TaSn3S5Te2Se [Pm] by r²SCAN+rVV10 → formation energy -0.56 eV per atom
Mg5InGa [P4/mmm] by SevenNet-0 (machine-learned potential) → formation energy -0.06 eV per atom